Relaxed structures from a DFT study of a Si dangling bond (backed by two Si and one O) near the interface of Al2O3 on Si(001)

They can include metastable forms and reference structures, such as a clean host or a free molecule. Learned potentials proposed many of the starting structures, and made any amorphous part.

A reaction's end (Al54FH5O94Si104), relaxed in r2SCAN:
258
Lattice="10.8885 0 0 0 10.8885 0 0.0498 0.3116 31.9149" pbc="T T T"
O 1.405 4.379 0.066
O 3.985 7.117 0.119
Si 8.335 2.603 0.541
Si 0.145 5.371 0.528
Si 5.104 5.973 0.512
Si 6.063 10.425 0.511
Si 2.569 3.371 0.622
Si 7.778 8.767 0.643
Si 10.663 0.463 0.669
Si 2.98 8.241 0.761
Si 1.47 1.609 1.829
Si 6.798 7.005 1.836
Si 6.857 1.363 1.856
Si 9.525 4.191 1.873
Si 1.324 6.983 1.851
Si 9.491 9.736 1.912
Si 4.118 4.406 1.992
Si 4.304 9.697 1.976
Si 2.836 0.213 3.181
Si 5.5 2.871 3.153
Si 8.185 5.619 3.168
Si 0.017 8.36 3.21
Si 0.032 2.881 3.261
Si 2.688 5.687 3.323
Si 8.195 0.168 3.365
Si 5.533 8.298 3.364
Si 6.845 4.244 4.547
Si 1.424 9.731 4.538
Si 4.139 1.567 4.588
Si 1.369 4.262 4.636
Si 9.538 6.985 4.571
Si 9.586 1.54 4.656
Si 4.096 6.993 4.671
Si 6.864 9.671 4.711
Si 5.479 5.589 5.948
Si 0.07 0.163 5.959
Si 5.474 0.19 5.985
Si 2.757 2.898 5.964
Si 8.203 2.92 5.964
Si 0.011 5.635 5.967
Si 8.227 8.309 6.019
Si 2.744 8.381 5.972
Si 1.406 1.526 7.337
Si 6.852 1.547 7.338
Si 4.123 4.251 7.321
Si 9.554 4.271 7.341
Si 6.835 6.945 7.34
Si 1.393 6.996 7.326
Si 4.107 9.714 7.347
Si 9.603 9.696 7.332
Si 2.748 0.166 8.713
Si 8.231 0.17 8.682
Si 0.027 2.888 8.688
Si 5.477 2.907 8.688
Si 2.769 5.62 8.674
Si 8.2 5.612 8.714
Si 0.05 8.349 8.703
Si 5.475 8.33 8.688
Si 4.121 1.534 10.033
Si 1.4 4.256 10.028
Si 9.564 7.003 10.048
Si 6.865 9.689 10.036
Si 9.566 1.526 10.085
Si 6.843 4.247 10.068
Si 4.129 6.961 10.066
Si 1.39 9.694 10.092
Si 5.518 0.196 11.364
Si 2.743 2.87 11.383
Si 8.171 2.873 11.441
Si 0.038 5.633 11.37
Si 5.529 5.628 11.44
Si 2.755 8.31 11.422
Si 8.208 8.339 11.437
Si 0.023 0.156 11.473
Si 4.159 4.192 12.697
Si 9.536 4.306 12.709
Si 4.18 9.702 12.673
Si 1.402 1.535 12.805
Si 6.826 1.497 12.84
Si 1.377 6.948 12.785
Si 6.9 6.98 12.854
Si 9.518 9.696 12.854
Si 2.816 5.531 14.011
Si 10.839 2.953 14.057
Si 5.524 8.434 14.103
Si 2.851 11.006 14.061
Si 5.445 2.874 14.173
Si 8.266 5.581 14.232
Si 10.874 8.289 14.171
Si 8.144 0.157 14.279
Si 4.146 6.982 15.261
Si 1.439 4.199 15.367
Si 1.435 9.686 15.372
Si 9.494 1.667 15.522
Si 6.824 4.202 15.548
Si 4.095 1.482 15.566
Si 9.594 6.95 15.687
Si 6.761 9.691 15.722
Si 0.453 0.613 16.418
Si 2.153 2.291 16.579
Si 2.671 8.147 16.621
Si 5.679 5.912 16.651
Si 0.515 5.813 16.759
Si 7.969 8.105 17.029
Si 5.585 0.436 17.104
Si 7.953 2.728 17.054
O 1.568 7.027 17.158
O 6.846 6.912 17.289
O 6.961 1.384 17.517
H 0.133 0.321 17.843
H 4.882 5.373 17.77
O 3.601 8.718 17.799
O 2.192 2.357 18.241
O 0.43 5.04 18.201
O 8.522 8.755 18.393
O 8.302 3.343 18.482
O 5.183 0.375 18.74
Al 1.609 0.85 19.287
Al 1.046 3.627 19.254
O 1.497 10.025 19.268
Al 7.022 0.877 19.42
Al 3.743 8.255 19.456
O 8.783 0.602 19.609
O 2.487 4.667 19.607
O 5.444 7.608 19.602
O 0.337 2.047 19.68
O 5.401 4.698 19.823
Al 1.161 6.046 19.759
O 7.924 5.601 19.865
Al 8.651 9.624 19.938
Al 6.26 6.142 20.045
O 2.255 7.47 20
O 10.696 7.208 20.092
Al 7.65 3.765 20.159
O 6.587 2.293 20.317
O 6.911 10.149 20.313
Al 4.426 0.201 20.428
Al 0.865 8.78 20.353
O 2.879 1.039 20.522
Al 9.837 1.584 20.64
Al 3.896 4.422 20.584
O 0.249 4.683 20.565
Al 9.136 6.608 20.71
O 4.286 9.39 20.703
O 10.179 9.627 20.806
Al 6.029 8.701 20.976
O 8.093 8.092 21.085
O 9.082 3.115 21.177
O 4.13 3.021 21.625
O 6.112 6.605 21.793
O 5.241 0.72 21.92
O 10.635 0.923 22.049
O 3.412 5.486 22.017
Al 2.79 1.918 22.061
Al 5.851 2.493 22.069
O 6.935 4.047 22.05
O 1.393 9.212 22.109
Al 10.463 4.41 22.158
O 9.097 5.669 22.24
O 1.509 3.135 22.361
Al 10.654 10.027 22.517
O 6.227 9.129 22.739
Al 4.661 6.451 22.765
O 7.375 1.66 22.91
Al 8.222 8.429 22.886
Al 6.681 10.922 22.906
Al 8.336 3.106 22.979
Al 2.181 4.639 22.999
O 0.729 5.602 23.059
Al 7.227 5.56 23.102
O 10.012 8.293 23.179
O 8.367 10.205 23.236
O 3.994 7.952 23.265
O 2.179 0.916 23.356
Al 2.444 8.767 23.407
O 10.079 3.148 23.47
Al 0.424 1.778 23.552
O 5.292 2.723 23.956
O 5.49 5.55 24
Al 10.917 6.983 23.957
O 7.662 7.137 23.953
O 10.755 10.816 24.245
O 7.957 4.333 24.305
Al 4.997 9.174 24.272
O 2.983 4.102 24.445
O 5.759 10.821 24.502
O 1.48 7.841 24.575
Al 4.743 4.186 24.721
O 3.235 9.774 24.695
Al 9.14 10.474 24.826
Al 2.191 0.442 25.109
Al 5.099 1.419 25.087
O 1.06 2.026 25.348
O 10.266 6.146 25.364
Al 8.879 5.053 25.582
Al 7.405 7.666 25.642
O 5.718 8.284 25.647
O 3.478 1.578 25.726
O 8.569 9.03 25.684
Al 2.342 3.133 25.919
O 8.572 0.598 26.169
Al 2.008 8.413 26.206
O 7.71 6.074 26.421
O 1.476 10.199 26.434
O 5.9 2.016 26.547
O 4.46 4.296 26.497
O 1.845 4.861 26.586
O 9.869 4.213 26.805
O 3.477 7.411 26.752
Al 0.276 5.707 26.939
Al 3.383 5.674 27.086
Al 7.368 1.357 27.157
O 0.825 7.485 27.187
Al 8.265 9.73 27.347
Al 5.186 8.068 27.411
Al 4.705 2.797 27.695
O 7.278 8.265 27.669
Al 0.448 10.887 27.72
O 2.77 2.832 27.868
O 9.98 9.711 27.934
Al 9.657 2.97 27.98
Al 7.606 6.557 28.145
O 7.948 2.639 28.159
O 5.655 6.501 28.235
O 7.1 10.862 28.202
O 10.577 1.507 28.325
Al 10.636 8.1 28.45
O 4.729 9.352 28.44
O 9.45 6.833 28.459
O 4.499 1.276 28.719
O 0.512 5.18 28.708
Al 1.917 4.146 28.913
O 3.302 5.289 28.863
O 5.59 3.75 28.964
O 1.758 10.916 28.971
Al 5.517 10.717 29.075
Al 2.786 1.476 29.268
O 7.94 5.223 29.292
Al 4.993 5.374 29.417
Al 7.281 3.625 29.516
Al 9.796 5.39 29.605
O 9.827 3.5 29.681
O 0.49 8.478 29.915
O 1.541 2.699 29.957
Al 10.786 2.058 30.152
Al 1.255 9.888 30.351
O 5.741 10.962 30.84
O 0.274 0.383 31.014
H 4.322 0.885 31.006
O 3.331 0.987 31.031
O 5.555 5.649 31.014
O 7.485 3.162 31.159
F 3.579 3.49 31.236
O 10.2 6.041 31.163
H 8.248 8.714 31.172
H 3.043 10.975 31.38
O 2.455 9.58 31.548
O 9.748 2.005 31.893

A reaction's end (Al54FH5O94Si104), relaxed in r2SCAN:
258
Lattice="10.8885 0 0 0 10.8885 0 0.0498 0.3116 31.9149" pbc="T T T"
F 5.361 2.426 0.017
O 1.393 4.145 0.039
O 3.992 7.069 0.109
Si 0.224 5.249 0.522
Si 5.07 5.897 0.52
Si 6.018 10.357 0.512
Si 10.636 0.412 0.636
Si 8.374 2.568 0.603
Si 2.463 3.004 0.557
Si 7.716 8.674 0.644
Si 3.01 8.229 0.737
Si 4.064 4.191 1.835
Si 1.372 6.9 1.806
Si 6.869 1.27 1.867
Si 9.556 4.152 1.899
Si 6.763 6.917 1.862
Si 9.477 9.637 1.851
Si 1.362 1.472 1.95
Si 4.305 9.635 2.013
Si 5.488 2.783 3.131
Si 2.814 0.106 3.225
Si 2.707 5.54 3.236
Si 8.168 5.548 3.182
Si 0.018 8.262 3.157
Si 8.226 0.077 3.35
Si 10.875 2.808 3.327
Si 5.525 8.224 3.391
Si 6.822 4.156 4.542
Si 1.399 9.617 4.542
Si 4.129 1.495 4.589
Si 1.373 4.201 4.631
Si 4.083 6.868 4.633
Si 9.537 6.921 4.559
Si 9.559 1.447 4.692
Si 6.872 9.602 4.708
Si 5.474 5.511 5.946
Si 0.068 0.076 5.968
Si 5.47 0.117 5.979
Si 2.753 2.832 5.964
Si 8.171 2.837 5.974
Si 10.895 5.571 5.959
Si 8.231 8.244 6.018
Si 2.733 8.262 5.952
Si 1.403 1.455 7.333
Si 4.115 4.184 7.324
Si 9.542 4.2 7.327
Si 1.38 6.921 7.335
Si 6.829 6.877 7.331
Si 4.096 9.625 7.32
Si 9.595 9.627 7.344
Si 6.828 1.475 7.353
Si 2.747 0.09 8.699
Si 8.22 0.106 8.688
Si 0.018 2.822 8.679
Si 5.463 2.844 8.698
Si 8.195 5.547 8.707
Si 2.762 5.553 8.678
Si 0.044 8.284 8.711
Si 5.469 8.264 8.679
Si 4.107 1.467 10.032
Si 1.386 4.193 10.026
Si 9.552 6.942 10.048
Si 6.85 9.629 10.035
Si 9.556 1.47 10.084
Si 6.834 4.191 10.066
Si 4.12 6.904 10.064
Si 1.384 9.638 10.092
Si 5.51 0.141 11.366
Si 2.731 2.811 11.379
Si 8.164 2.822 11.441
Si 0.032 5.579 11.37
Si 5.522 5.578 11.44
Si 2.75 8.259 11.422
Si 8.198 8.286 11.435
Si 10.905 10.994 11.472
Si 4.145 4.144 12.689
Si 9.526 4.26 12.71
Si 4.168 9.655 12.678
Si 1.389 1.489 12.808
Si 6.817 1.451 12.84
Si 1.367 6.902 12.784
Si 6.889 6.937 12.855
Si 9.505 9.65 12.852
Si 2.81 5.489 14.009
Si 10.83 2.913 14.06
Si 5.516 8.395 14.108
Si 2.84 10.965 14.064
Si 5.434 2.834 14.167
Si 8.261 5.546 14.23
Si 10.864 8.249 14.17
Si 8.138 11.008 14.283
Si 4.135 6.945 15.263
Si 1.425 4.169 15.369
Si 1.418 9.653 15.374
Si 9.485 1.635 15.528
Si 6.81 4.174 15.536
Si 4.082 1.45 15.562
Si 9.581 6.92 15.691
Si 6.748 9.662 15.729
Si 0.444 0.584 16.429
Si 2.144 2.266 16.579
Si 2.66 8.118 16.617
Si 5.674 5.883 16.652
Si 0.504 5.788 16.763
Si 7.94 2.718 17.046
Si 7.958 8.082 17.037
Si 5.573 0.421 17.106
O 1.56 7 17.17
O 6.838 6.883 17.301
O 6.951 1.373 17.517
H 4.88 5.335 17.769
O 3.592 8.707 17.786
H 0.127 0.301 17.857
O 2.191 2.351 18.242
O 0.417 5.026 18.21
O 8.514 8.745 18.398
O 8.27 3.352 18.472
O 5.165 0.386 18.74
Al 1.613 0.856 19.295
Al 1.061 3.629 19.255
O 1.524 10.03 19.272
Al 7.014 0.899 19.415
Al 3.734 8.281 19.452
O 8.777 0.627 19.607
O 2.502 4.678 19.592
O 5.438 7.637 19.59
O 0.342 2.054 19.694
O 5.414 4.717 19.834
Al 1.166 6.054 19.753
O 7.922 5.629 19.859
Al 8.648 9.648 19.927
Al 6.258 6.175 20.027
O 2.255 7.479 20.004
Al 7.627 3.791 20.148
O 10.696 7.217 20.09
O 6.575 2.31 20.32
Al 0.866 8.792 20.348
O 6.904 10.172 20.299
Al 4.427 0.218 20.43
O 2.88 1.057 20.531
Al 9.825 1.614 20.639
Al 3.901 4.442 20.584
O 0.284 4.684 20.582
Al 9.124 6.648 20.699
O 4.282 9.408 20.707
O 10.184 9.657 20.79
Al 6.027 8.725 20.972
O 8.09 8.128 21.083
O 9.065 3.147 21.165
O 4.131 3.045 21.63
O 6.108 6.646 21.78
O 5.233 0.744 21.928
O 3.41 5.504 22.021
O 10.608 0.956 22.064
Al 2.812 1.923 22.077
Al 5.847 2.519 22.072
O 6.927 4.079 22.054
O 1.389 9.234 22.099
Al 10.446 4.46 22.153
O 9.091 5.711 22.231
O 1.534 3.139 22.41
Al 10.658 10.058 22.51
O 6.236 9.161 22.737
Al 4.655 6.489 22.752
O 7.362 1.697 22.919
Al 8.21 8.472 22.884
Al 6.677 10.955 22.925
Al 8.326 3.144 22.974
Al 2.183 4.665 23.016
O 0.73 5.632 23.051
Al 7.219 5.601 23.096
O 3.99 7.994 23.247
O 10.005 8.334 23.158
O 8.367 10.243 23.259
O 2.171 0.915 23.352
Al 2.434 8.795 23.401
Al 0.436 1.841 23.53
O 10.071 3.197 23.452
Al 10.915 7.028 23.926
O 5.272 2.757 23.973
O 5.489 5.594 23.986
O 7.667 7.172 23.955
O 7.946 4.378 24.308
Al 4.982 9.202 24.27
O 10.793 10.821 24.26
O 2.979 4.182 24.497
O 5.722 10.852 24.496
O 1.475 7.865 24.562
Al 4.76 4.235 24.734
O 3.196 9.772 24.73
Al 9.17 10.486 24.84
Al 2.124 0.453 25.111
Al 5.049 1.441 25.09
O 1.033 2.086 25.335
O 10.263 6.195 25.328
Al 8.873 5.112 25.572
Al 7.413 7.723 25.641
O 5.718 8.315 25.625
O 3.425 1.587 25.695
O 8.606 9.049 25.706
Al 2.359 3.132 25.918
O 8.526 0.611 26.148
Al 2.02 8.476 26.188
O 4.543 4.379 26.507
O 7.753 6.154 26.457
O 1.479 10.247 26.497
O 5.831 2.006 26.57
O 9.914 4.266 26.748
O 1.875 4.887 26.705
O 3.48 7.47 26.743
Al 0.282 5.789 26.88
Al 7.335 1.388 27.134
Al 3.477 5.744 27.094
O 0.796 7.545 27.135
Al 5.194 8.173 27.401
Al 8.265 9.814 27.359
O 7.229 8.37 27.652
O 2.854 2.917 27.831
Al 4.759 2.869 27.751
Al 0.502 10.931 27.822
Al 9.674 3.008 27.894
O 9.977 9.8 27.941
O 7.949 2.747 27.997
O 5.648 6.593 28.236
Al 7.607 6.693 28.17
O 7.093 10.949 28.244
O 10.521 1.53 28.321
Al 10.671 8.207 28.435
O 4.692 9.489 28.357
O 9.4 7.039 28.584
Al 1.863 4.309 28.699
O 0.424 5.322 28.662
O 4.502 1.418 28.891
O 3.343 5.333 28.867
O 5.706 3.818 28.968
O 1.875 11.149 29.026
Al 5.471 10.798 29.129
Al 2.783 1.775 29.327
O 7.936 5.356 29.311
Al 7.456 3.7 29.435
Al 5.05 5.424 29.406
O 9.66 3.552 29.625
Al 9.775 5.519 29.602
O 1.361 2.914 29.729
O 0.702 8.685 29.759
Al 10.717 2.132 30.115
Al 1.466 10.04 30.367
O 5.736 10.854 30.861
O 0.349 0.473 30.993
O 5.574 5.61 31.02
O 3.206 2.408 31.158
O 7.511 3.2 31.15
O 10.282 6.009 31.182
H 8.178 8.603 31.175
H 4.198 2.374 31.345
H 6.4 2.996 31.482
O 2.571 9.646 31.587
O 9.721 1.985 31.849

A reaction's end (Al54FH3O93Si104), relaxed in r2SCAN:
255
Lattice="10.8885 0 0 0 10.8885 0 0.0498 0.3116 31.9149" pbc="T T T"
O 1.478 4.243 0.059
O 4.031 7.102 0.107
Si 8.362 2.582 0.545
Si 0.244 5.294 0.526
Si 5.111 5.935 0.524
Si 6.003 10.43 0.489
Si 7.737 8.765 0.637
Si 10.684 0.436 0.669
Si 2.579 3.206 0.724
Si 3.039 8.262 0.716
Si 6.863 1.339 1.838
Si 1.383 6.964 1.806
Si 6.808 6.977 1.838
Si 1.431 1.538 1.937
Si 9.567 4.165 1.869
Si 9.492 9.696 1.882
Si 4.127 4.358 1.991
Si 4.314 9.682 1.999
Si 2.842 0.158 3.229
Si 5.522 2.842 3.155
Si 8.209 5.591 3.159
Si 0.035 8.316 3.172
Si 8.206 0.139 3.344
Si 0.015 2.856 3.31
Si 2.708 5.665 3.311
Si 5.545 8.271 3.371
Si 6.864 4.218 4.545
Si 1.421 9.675 4.549
Si 4.155 1.541 4.596
Si 1.385 4.247 4.64
Si 9.559 6.959 4.561
Si 9.572 1.502 4.675
Si 4.11 6.961 4.673
Si 6.883 9.645 4.706
Si 5.496 5.562 5.948
Si 0.074 0.127 5.962
Si 5.49 0.161 5.987
Si 2.772 2.877 5.966
Si 8.201 2.891 5.977
Si 0.022 5.614 5.97
Si 2.751 8.339 5.98
Si 8.247 8.285 6.013
Si 1.415 1.501 7.331
Si 4.136 4.228 7.324
Si 9.563 4.247 7.34
Si 6.849 6.923 7.336
Si 1.4 6.967 7.339
Si 4.115 9.686 7.343
Si 9.611 9.669 7.34
Si 6.854 1.521 7.35
Si 2.757 0.142 8.709
Si 8.238 0.146 8.688
Si 0.036 2.862 8.686
Si 5.481 2.884 8.696
Si 2.78 5.593 8.679
Si 8.21 5.589 8.714
Si 0.058 8.325 8.711
Si 5.485 8.307 8.685
Si 4.124 1.511 10.036
Si 1.406 4.231 10.03
Si 6.869 9.667 10.037
Si 9.573 1.505 10.086
Si 6.851 4.227 10.069
Si 4.137 6.94 10.067
Si 9.569 6.982 10.052
Si 1.398 9.675 10.094
Si 5.523 0.176 11.365
Si 2.747 2.848 11.386
Si 8.179 2.854 11.442
Si 0.046 5.612 11.37
Si 5.536 5.61 11.442
Si 2.763 8.292 11.423
Si 8.212 8.319 11.438
Si 0.03 0.138 11.475
Si 4.162 4.175 12.696
Si 9.541 4.289 12.711
Si 4.184 9.685 12.675
Si 1.405 1.518 12.809
Si 6.831 1.48 12.84
Si 1.381 6.931 12.785
Si 6.904 6.964 12.855
Si 9.521 9.68 12.854
Si 2.821 5.516 14.012
Si 10.843 2.938 14.06
Si 5.528 8.419 14.105
Si 2.853 10.989 14.063
Si 5.448 2.858 14.17
Si 8.271 5.568 14.231
Si 10.876 8.272 14.17
Si 8.149 0.143 14.282
Si 4.147 6.97 15.263
Si 1.441 4.188 15.369
Si 1.433 9.673 15.372
Si 9.496 1.656 15.526
Si 6.824 4.192 15.541
Si 4.096 1.469 15.563
Si 9.594 6.939 15.69
Si 6.763 9.678 15.724
Si 0.456 0.602 16.421
Si 2.156 2.28 16.577
Si 5.682 5.9 16.649
Si 2.669 8.136 16.62
Si 0.516 5.803 16.761
Si 7.95 2.724 17.048
Si 7.968 8.094 17.035
Si 5.585 0.427 17.101
O 1.571 7.014 17.167
O 6.847 6.897 17.298
O 6.959 1.379 17.515
H 0.14 0.312 17.848
H 4.883 5.357 17.765
O 3.595 8.72 17.795
O 2.197 2.353 18.24
O 0.427 5.034 18.206
O 8.515 8.748 18.402
O 8.285 3.347 18.478
O 5.184 0.373 18.738
Al 1.062 3.626 19.25
Al 1.612 0.85 19.287
O 1.505 10.025 19.277
Al 7.019 0.884 19.414
Al 3.738 8.266 19.454
O 8.781 0.609 19.604
O 2.505 4.67 19.588
O 5.441 7.62 19.592
O 0.341 2.05 19.681
O 5.424 4.698 19.824
Al 1.167 6.048 19.75
O 7.927 5.616 19.86
Al 8.647 9.634 19.937
Al 6.264 6.159 20.027
O 2.255 7.473 20.002
Al 7.631 3.778 20.149
O 10.697 7.207 20.092
O 6.581 2.295 20.318
O 6.907 10.162 20.319
Al 4.433 0.202 20.426
Al 0.863 8.781 20.354
O 2.888 1.046 20.515
Al 9.83 1.6 20.631
Al 3.909 4.426 20.571
O 0.282 4.679 20.575
Al 9.128 6.631 20.704
O 4.285 9.393 20.708
O 10.177 9.63 20.803
Al 6.029 8.705 20.977
O 8.087 8.108 21.089
O 9.073 3.133 21.164
O 4.136 3.033 21.626
O 6.11 6.624 21.779
O 5.23 0.728 21.928
O 10.617 0.931 22.046
O 3.413 5.496 21.999
Al 2.811 1.91 22.061
Al 5.852 2.499 22.068
O 6.932 4.058 22.053
Al 10.445 4.433 22.146
O 1.385 9.212 22.11
O 9.091 5.69 22.234
O 1.525 3.12 22.374
Al 10.648 10.034 22.517
Al 4.658 6.466 22.749
O 6.226 9.136 22.743
O 7.371 1.669 22.908
Al 8.212 8.445 22.892
Al 6.675 10.93 22.913
Al 8.33 3.118 22.973
Al 2.181 4.646 22.975
O 0.727 5.606 23.054
Al 7.227 5.575 23.098
O 10.003 8.303 23.177
O 2.178 0.897 23.337
O 3.988 7.963 23.262
O 8.361 10.218 23.254
O 10.074 3.169 23.45
Al 2.434 8.769 23.409
Al 0.429 1.806 23.517
Al 10.91 6.991 23.947
O 5.295 2.729 23.966
O 5.492 5.568 23.982
O 7.661 7.147 23.96
O 10.76 10.817 24.247
O 7.953 4.347 24.308
Al 4.987 9.177 24.278
O 2.997 4.128 24.427
O 5.743 10.827 24.505
O 1.471 7.841 24.574
Al 4.758 4.204 24.708
O 3.211 9.762 24.718
Al 9.143 10.484 24.841
Al 2.154 0.443 25.092
Al 5.081 1.422 25.091
O 1.044 2.057 25.303
O 10.256 6.155 25.354
Al 8.872 5.062 25.59
Al 7.404 7.678 25.649
O 5.714 8.286 25.645
O 3.452 1.576 25.701
O 8.561 9.046 25.703
Al 2.325 3.157 25.858
O 8.564 0.612 26.184
Al 2.004 8.436 26.2
O 7.724 6.096 26.446
O 1.445 10.218 26.44
O 4.497 4.341 26.485
O 5.879 2.016 26.563
O 1.854 4.905 26.557
O 9.874 4.222 26.806
O 3.473 7.435 26.755
Al 0.285 5.74 26.909
Al 3.398 5.702 27.065
Al 7.358 1.369 27.175
O 0.801 7.516 27.179
Al 5.187 8.109 27.416
Al 8.235 9.751 27.367
O 2.746 2.891 27.746
Al 4.73 2.859 27.683
O 7.252 8.288 27.678
Al 0.419 10.865 27.745
Al 9.668 2.977 27.987
O 9.946 9.722 27.96
O 7.958 2.652 28.171
Al 7.614 6.589 28.172
O 7.058 10.886 28.215
O 10.601 1.514 28.33
O 5.653 6.54 28.26
O 4.683 9.423 28.378
O 9.435 6.892 28.537
Al 10.649 8.129 28.482
O 0.51 5.226 28.677
O 4.438 1.349 28.775
O 3.315 5.283 28.847
Al 1.904 4.195 28.862
O 1.804 10.953 28.939
Al 2.713 1.557 28.985
O 5.605 3.779 28.953
Al 5.456 10.751 29.116
O 7.958 5.228 29.297
Al 5.001 5.397 29.417
Al 7.286 3.637 29.529
Al 9.811 5.408 29.614
O 9.886 3.513 29.678
O 1.608 2.702 29.884
O 0.584 8.574 29.88
Al 10.831 2.07 30.168
Al 1.405 9.943 30.372
O 5.713 10.903 30.835
O 0.377 0.421 31.021
O 5.534 5.571 31.03
O 7.528 3.165 31.155
O 10.311 6.005 31.162
H 8.208 8.698 31.168
F 3.559 2.88 31.471
O 2.617 9.631 31.511
O 9.777 1.984 31.88
